SrCa3Sb4S8F4 in P1
functional: at 0 K, r2SCAN+rVV10
largest clamped Pockels coefficient r: 1.79 pm/V
largest clamped n³r: 26.2 pm/V
clamped n³r over the permittivity along the field in the best direction: 1.78 pm/V

Na5Mn2GaF12 in P-1
functional: r2SCAN+U
calculated least direct gap: 2.68 eV

VO in Cmcm, double counting: following, bands: r2scan, kelvin: 600, wavelength: 633
functional: r2SCAN+DMFT at 600 K with no U on the anions, paramagnetic, at long wavelengths
long-wave refractive index by DMFT: 2.84

Ca5MgZn8O2N8 in P63mc
functional: DFT-r2SCAN
bulk modulus: 132 GPa

ScSbSe3 in R3m, temperature: 600, bands: hse06, carriers: electrons, doping: 19
functional: strained cells' stresses (r2SCAN+rVV10)
longitudinal modulus, as AMSET was given it: 69 GPa

MnOs3B8 in P63/mmc
functional: DFT-PBEsol
magnetic moment: 0.00 μB per atom

VO2 in P42nm
functional: DFT-PBEsol
phonon-limited resistivity at 300 K along the best direction: 108.56 μΩ cm
mean spin polarisation of a current that phonons alone scatter: 100 %
size of the mean spin polarisation of a current that phonons alone scatter: 100 %
largest spin polarisation along any direction of a current that phonons alone scatter: 100 %

CdTe2 in Pa-3
functional: the RPA on the rivals' mixture (on r2SCAN's orbitals)
energy above the rivals' mixture by the RPA: 42 meV per atom

VMnCo4Ge2 in R-3m
functional: phonons alone in PBEsol, with the spins held in order, at 300 K
phonon-limited mean free path of electrons at 300 K: 2.8 nm
phonon-limited resistivity at 300 K: 109.82 μΩ cm

hexagonal Sb2Te in P-3m1
functional: vdW-DF-cx
density: 6.61 g/cm³
energy above competing phases: 6 meV/atom
states at Fermi level: 0.06 per eV per atom

CuAlTeSe in Cc
functional: r2SCAN+rVV10
density: 5.12 g/cm³
energy above competing phases: 15 meV/atom
cohesive energy: 3.81 eV/atom

Ta2WB2 (221) in P4/mbm
functional: DFT-r2SCAN
surface energy: 3.74 J/m²

Bi3Mg6InAl2Te6 in P31m
functional: r2SCAN+rVV10
volume: 33.5 Å³ per atom

BaCuScTe3 in Cmcm, temperature: 600, bands: hse06, carriers: holes, doping: 19
functional: strained cells' levels (r2SCAN, without spin-orbit coupling)
holes' deformation potential: 1.9 eV

Y3HfInAlSi4 in Pm
functional: DFT-r2SCAN
density: 5.80 g/cm³
energy above competing phases: 92 meV/atom
cohesive energy: 5.00 eV/atom
states at Fermi level: 0.37 per eV per atom

TlGaAl2As4 in I-4
functional: DFT-HSE06
calculated least direct gap: 1.39 eV

MgTe8 in C2, temperature: 600, bands: hse06, carriers: holes, doping: 19
functional: strained cells' stresses (r2SCAN+rVV10)
longitudinal modulus, as AMSET was given it: 47 GPa

K2NiTiO4 in Pca21, temperature: 300
functional: Boltzmann equation in r2SCAN+U
mean width of the phonons, as a share of their frequency, at 300 K by the Boltzmann equation in r2SCAN+U: 9.22 %

ZnBeTe2 in P-4m2
functional: DFT-r2SCAN
volume: 25.5 Å³ per atom

Ge3As2Te6 in Cm
functional: rev-vdW-DF2
volume: 27.6 Å³ per atom

CsBiUO6 in Imma, (101) surface
functional: DFT-r2SCAN
surface energy: 0.46 J/m²

LaRu2Sn2 in P4/nmm
functional: r2SCAN, with independent particles
film's extinction coefficient k at 365 nm: 2.03
film's refractive index n at 365 nm: 2.34

NiGeTe in Pbca
functional: DFT-r2SCAN
calculated band gap: 0.00 eV

PbC2NH8I2Br in P1
functional: HSE06 with spin-orbit coupling
share of the conduction edge's spins on one axis in HSE06: 60 %
spin splitting at the conduction edge in HSE06: 245 meV
band gap with spin-orbit coupling in HSE06: 1.44 eV
share of the valence edge's spins on one axis in HSE06: 82 %
spin splitting at the valence edge in HSE06: 62 meV
linear coefficient of the valence edge's spin splitting in HSE06: 1.04 eV Å